First-principles data

Formula, Symmetry, System, Method, Remark, Result
LuPd₂Si₂, No. 139, "averaged over orientations, single crystal with fully diffuse surfaces", r2SCAN + SOC + a Boltzmann size-effect model, not checked against measurements; its bulk resistivity comes from a calculation that missed its lab check, thin-film resistivity at 295 K (5 nm thick) 30.9 μΩ cm; thin-film resistivity at 295 K (10 nm thick) 24.7 μΩ cm; thin-film resistivity at 295 K (20 nm thick) 21.4 μΩ cm; thin-film resistivity at 295 K (50 nm thick) 19.5 μΩ cm
breithauptite (NiSb), P63/mmc, "averaged over orientations, single crystal with fully diffuse surfaces", PBEsol + a Boltzmann size-effect model, not checked against measurements; its bulk resistivity comes from a calculation that missed its lab check, thin-film resistivity at 295 K (5 nm thick) 17.9 μΩ cm; thin-film resistivity at 295 K (10 nm thick) 13.4 μΩ cm; thin-film resistivity at 295 K (20 nm thick) 11.0 μΩ cm; thin-film resistivity at 295 K (50 nm thick) 9.50 μΩ cm
LuGa₃, No. 221, "(001) top surface, current in that plane and perpendicular to [100], single crystal with fully diffuse surfaces", r2SCAN + a Boltzmann size-effect model, not checked against measurements; its bulk resistivity comes from a calculation that missed its lab check, thin-film resistivity at 295 K (5 nm thick) 21.2 μΩ cm; thin-film resistivity at 295 K (10 nm thick) 17.0 μΩ cm; thin-film resistivity at 295 K (20 nm thick) 14.7 μΩ cm
LuPdAl, P-62m, "(10-11) top surface, current in that plane and perpendicular to [-12-10], single crystal with fully diffuse surfaces", PBEsol + a Boltzmann size-effect model, not checked against measurements; its bulk resistivity comes from a calculation that missed its lab check; the lattice has imaginary phonons at 295 K in one or more functionals, thin-film resistivity at 295 K (5 nm thick) 53.2 μΩ cm; thin-film resistivity at 295 K (10 nm thick) 42.2 μΩ cm; thin-film resistivity at 295 K (20 nm thick) 37.0 μΩ cm
NiAs-type CuSn, P63/mmc, "(11-20) top surface, current along [0001], single crystal with fully diffuse surfaces", r2SCAN + a Boltzmann size-effect model, not checked against measurements; its bulk resistivity comes from a calculation that missed its lab check, thin-film resistivity at 295 K (5 nm thick) 17.1 μΩ cm; thin-film resistivity at 295 K (10 nm thick) 12.4 μΩ cm; thin-film resistivity at 295 K (20 nm thick) 9.66 μΩ cm
β1-Cu3Al, Fm-3m, "(001) top surface, current along [110], single crystal with fully diffuse surfaces", r2SCAN + a Boltzmann size-effect model, not checked against measurements; its bulk resistivity comes from a calculation that missed its lab check; the phonons aren't converged; the lattice has imaginary phonons at 295 K in one or more functionals, thin-film resistivity at 295 K (5 nm thick) 10.8 μΩ cm; thin-film resistivity at 295 K (10 nm thick) 7.73 μΩ cm; thin-film resistivity at 295 K (20 nm thick) 6.02 μΩ cm
ScGe₂, No. 63, "(001) top surface, current along [100], single crystal with fully diffuse surfaces", r2SCAN + a Boltzmann size-effect model, not checked against measurements; its bulk resistivity comes from a calculation that missed its lab check, thin-film resistivity at 295 K (5 nm thick) 38.8 μΩ cm; thin-film resistivity at 295 K (10 nm thick) 29.0 μΩ cm; thin-film resistivity at 295 K (20 nm thick) 23.8 μΩ cm
B31 RhSi, -, "(111) top surface, current in that plane and perpendicular to [1-10], single crystal with fully diffuse surfaces", r2SCAN + a Boltzmann size-effect model, not checked against measurements; its bulk resistivity comes from a calculation that missed its lab check, thin-film resistivity at 295 K (5 nm thick) 109 μΩ cm; thin-film resistivity at 295 K (10 nm thick) 88.8 μΩ cm; thin-film resistivity at 295 K (20 nm thick) 78.8 μΩ cm
MgAg₂Cd, No. 225, "(111) top surface, current along [10-1], single crystal with fully diffuse surfaces", r2SCAN + a Boltzmann size-effect model, not checked against measurements; its bulk resistivity comes from a calculation that missed its lab check, thin-film resistivity at 295 K (5 nm thick) 14.3 μΩ cm; thin-film resistivity at 295 K (10 nm thick) 9.54 μΩ cm; thin-film resistivity at 295 K (20 nm thick) 6.91 μΩ cm
AuAl, No. 11, "(011) top surface, current in that plane and perpendicular to [100], single crystal with fully diffuse surfaces", r2SCAN + a Boltzmann size-effect model, not checked against measurements; its bulk resistivity comes from a calculation that missed its lab check, thin-film resistivity at 295 K (5 nm thick) 21.3 μΩ cm; thin-film resistivity at 295 K (10 nm thick) 15.7 μΩ cm; thin-film resistivity at 295 K (20 nm thick) 12.6 μΩ cm
Pt₂CuIn, No. 123, "(100) top surface, current along [001], single crystal with fully diffuse surfaces", r2SCAN + a Boltzmann size-effect model, not checked against measurements; its bulk resistivity comes from a calculation that missed its lab check, thin-film resistivity at 295 K (5 nm thick) 14.3 μΩ cm; thin-film resistivity at 295 K (10 nm thick) 10.1 μΩ cm; thin-film resistivity at 295 K (20 nm thick) 7.65 μΩ cm
Al₆Re, No. 63, "(011) top surface, current in that plane and perpendicular to [100], single crystal with fully diffuse surfaces", r2SCAN + a Boltzmann size-effect model, not checked against measurements; its bulk resistivity comes from a calculation that missed its lab check, thin-film resistivity at 295 K (5 nm thick) 62.7 μΩ cm; thin-film resistivity at 295 K (10 nm thick) 51.8 μΩ cm; thin-film resistivity at 295 K (20 nm thick) 46.2 μΩ cm
LiAg₂Ge, No. 225, "(001) top surface, current along [110], single crystal with fully diffuse surfaces", r2SCAN + a Boltzmann size-effect model, not checked against measurements; its bulk resistivity comes from a calculation that missed its lab check; the phonons aren't converged, thin-film resistivity at 295 K (5 nm thick) 25.1 μΩ cm; thin-film resistivity at 295 K (10 nm thick) 19.4 μΩ cm; thin-film resistivity at 295 K (20 nm thick) 16.2 μΩ cm
B2 NiAl, Pm-3m, "(110) top surface, current along [001], single crystal with fully diffuse surfaces", r2SCAN + a Boltzmann size-effect model, not checked against measurements; its bulk resistivity comes from a calculation that missed its lab check, thin-film resistivity at 295 K (5 nm thick) 11.8 μΩ cm; thin-film resistivity at 295 K (10 nm thick) 9.08 μΩ cm; thin-film resistivity at 295 K (20 nm thick) 7.41 μΩ cm
L12 TiIr₃, -, "averaged over orientations, single crystal with fully diffuse surfaces", RPBE + a Boltzmann size-effect model, not checked against measurements; its bulk resistivity comes from a calculation that missed its lab check, thin-film resistivity at 295 K (5 nm thick) 21.7 μΩ cm; thin-film resistivity at 295 K (10 nm thick) 17.6 μΩ cm; thin-film resistivity at 295 K (20 nm thick) 15.5 μΩ cm; thin-film resistivity at 295 K (50 nm thick) 14.2 μΩ cm
LuNi₄B, No. 191, "(11-20) top surface, current in that plane and perpendicular to [0001], single crystal with fully diffuse surfaces", r2SCAN + a Boltzmann size-effect model, not checked against measurements; its bulk resistivity comes from a calculation that missed its lab check, thin-film resistivity at 295 K (5 nm thick) 51.3 μΩ cm; thin-film resistivity at 295 K (10 nm thick) 39.3 μΩ cm; thin-film resistivity at 295 K (20 nm thick) 32.6 μΩ cm
L12 Al₃Sc, -, "averaged over orientations, single crystal with fully diffuse surfaces", r2SCAN + a Boltzmann size-effect model, not checked against measurements; its bulk resistivity comes from a calculation that missed its lab check, thin-film resistivity at 295 K (5 nm thick) 17.6 μΩ cm; thin-film resistivity at 295 K (10 nm thick) 12.3 μΩ cm; thin-film resistivity at 295 K (20 nm thick) 9.27 μΩ cm; thin-film resistivity at 295 K (50 nm thick) 7.32 μΩ cm
ZrNi₂Si₂, No. 139, "(001) top surface, current along [100], single crystal with fully diffuse surfaces", r2SCAN + a Boltzmann size-effect model, not checked against measurements; its bulk resistivity comes from a calculation that missed its lab check, thin-film resistivity at 295 K (5 nm thick) 28.2 μΩ cm; thin-film resistivity at 295 K (10 nm thick) 22.6 μΩ cm; thin-film resistivity at 295 K (20 nm thick) 19.2 μΩ cm
3C-Ag, -, "averaged over orientations, single crystal with fully diffuse surfaces", r2SCAN + SOC + a Boltzmann size-effect model, -, thin-film resistivity at 295 K (5 nm thick) 8.56 μΩ cm; thin-film resistivity at 295 K (10 nm thick) 5.48 μΩ cm; thin-film resistivity at 295 K (20 nm thick) 3.74 μΩ cm; thin-film resistivity at 295 K (50 nm thick) 2.56 μΩ cm
LuSi, No. 63, "(111) top surface, current along [1-10], single crystal with fully diffuse surfaces", r2SCAN + a Boltzmann size-effect model, not checked against measurements; its bulk resistivity comes from a calculation that missed its lab check, thin-film resistivity at 295 K (5 nm thick) 77.4 μΩ cm; thin-film resistivity at 295 K (10 nm thick) 55.7 μΩ cm; thin-film resistivity at 295 K (20 nm thick) 44.5 μΩ cm
L12 Mg3In, Pm-3m, "averaged over orientations, single crystal with fully diffuse surfaces", PBEsol + a Boltzmann size-effect model, not checked against measurements; its bulk resistivity comes from a calculation that missed its lab check, thin-film resistivity at 295 K (5 nm thick) 14.1 μΩ cm; thin-film resistivity at 295 K (10 nm thick) 10.2 μΩ cm; thin-film resistivity at 295 K (20 nm thick) 8.00 μΩ cm; thin-film resistivity at 295 K (50 nm thick) 6.65 μΩ cm
ThCr2Si2-type YIr₂Si₂, -, "(100) top surface, current along [010], single crystal with fully diffuse surfaces", r2SCAN + a Boltzmann size-effect model, not checked against measurements; its bulk resistivity comes from a calculation that missed its lab check, thin-film resistivity at 295 K (5 nm thick) 48.5 μΩ cm; thin-film resistivity at 295 K (10 nm thick) 37.1 μΩ cm; thin-film resistivity at 295 K (20 nm thick) 30.8 μΩ cm
CaCu5-type LaCu₅, -, "averaged over orientations, single crystal with fully diffuse surfaces", r2SCAN + SOC + a Boltzmann size-effect model, not checked against measurements; its bulk resistivity comes from a calculation that missed its lab check; the phonons aren't converged, thin-film resistivity at 295 K (5 nm thick) 41.2 μΩ cm; thin-film resistivity at 295 K (10 nm thick) 34.7 μΩ cm; thin-film resistivity at 295 K (20 nm thick) 31.4 μΩ cm; thin-film resistivity at 295 K (50 nm thick) 29.5 μΩ cm
CrB-type HfAl, -, "(100) top surface, current along [001], single crystal with fully diffuse surfaces", r2SCAN + a Boltzmann size-effect model, not checked against measurements; its bulk resistivity comes from a calculation that missed its lab check, thin-film resistivity at 295 K (5 nm thick) 51.3 μΩ cm; thin-film resistivity at 295 K (10 nm thick) 44.3 μΩ cm; thin-film resistivity at 295 K (20 nm thick) 40.4 μΩ cm
Cu2As, P4/nmm, "(110) top surface, current along [1-10], single crystal with fully diffuse surfaces", r2SCAN + a Boltzmann size-effect model, not checked against measurements; its bulk resistivity comes from a calculation that missed its lab check, thin-film resistivity at 295 K (5 nm thick) 20.8 μΩ cm; thin-film resistivity at 295 K (10 nm thick) 16.4 μΩ cm; thin-film resistivity at 295 K (20 nm thick) 14.2 μΩ cm
SrAu₅, No. 191, "(10-11) top surface, current along [-12-10], single crystal with fully diffuse surfaces", r2SCAN + a Boltzmann size-effect model, not checked against measurements; its bulk resistivity comes from a calculation that missed its lab check, thin-film resistivity at 295 K (5 nm thick) 41.7 μΩ cm; thin-film resistivity at 295 K (10 nm thick) 32.4 μΩ cm; thin-film resistivity at 295 K (20 nm thick) 27.4 μΩ cm
Cu₂Sb, No. 129, "(111) top surface, current along [1-10], single crystal with fully diffuse surfaces", r2SCAN + a Boltzmann size-effect model, not checked against measurements; its bulk resistivity comes from a calculation that missed its lab check, thin-film resistivity at 295 K (5 nm thick) 18.3 μΩ cm; thin-film resistivity at 295 K (10 nm thick) 13.5 μΩ cm; thin-film resistivity at 295 K (20 nm thick) 11.0 μΩ cm
Ga, No. 63, "(110) top surface, current in that plane and perpendicular to [001], single crystal with fully diffuse surfaces", r2SCAN + a Boltzmann size-effect model, the lattice has imaginary phonons at 295 K in one or more functionals, thin-film resistivity at 295 K (5 nm thick) 16.4 μΩ cm; thin-film resistivity at 295 K (10 nm thick) 13.5 μΩ cm; thin-film resistivity at 295 K (20 nm thick) 11.9 μΩ cm
tetragonal Mo5Si3, I4/mcm, "(111) top surface, current in that plane and perpendicular to [10-1], single crystal with fully diffuse surfaces", r2SCAN + a Boltzmann size-effect model, not checked against measurements; its bulk resistivity comes from a calculation that missed its lab check, thin-film resistivity at 295 K (5 nm thick) 55.3 μΩ cm; thin-film resistivity at 295 K (10 nm thick) 47.7 μΩ cm; thin-film resistivity at 295 K (20 nm thick) 44.0 μΩ cm
NiZnSb, F-43m, "(001) top surface, current along [110], single crystal with fully diffuse surfaces", r2SCAN + a Boltzmann size-effect model, not checked against measurements; its bulk resistivity comes from a calculation that missed its lab check, thin-film resistivity at 295 K (5 nm thick) 16.3 μΩ cm; thin-film resistivity at 295 K (10 nm thick) 12.3 μΩ cm; thin-film resistivity at 295 K (20 nm thick) 10.0 μΩ cm
B19 WIr, No. 51, "averaged over orientations, single crystal with fully diffuse surfaces", r2SCAN + a Boltzmann size-effect model, not checked against measurements; its bulk resistivity comes from a calculation that missed its lab check, thin-film resistivity at 295 K (5 nm thick) 19.8 μΩ cm; thin-film resistivity at 295 K (10 nm thick) 15.7 μΩ cm; thin-film resistivity at 295 K (20 nm thick) 13.6 μΩ cm; thin-film resistivity at 295 K (50 nm thick) 12.4 μΩ cm
S-Al₂CuMg, -, "(001) top surface, current along [100], single crystal with fully diffuse surfaces", r2SCAN + a Boltzmann size-effect model, not checked against measurements; its bulk resistivity comes from a calculation that missed its lab check, thin-film resistivity at 295 K (5 nm thick) 17.9 μΩ cm; thin-film resistivity at 295 K (10 nm thick) 12.2 μΩ cm; thin-film resistivity at 295 K (20 nm thick) 8.95 μΩ cm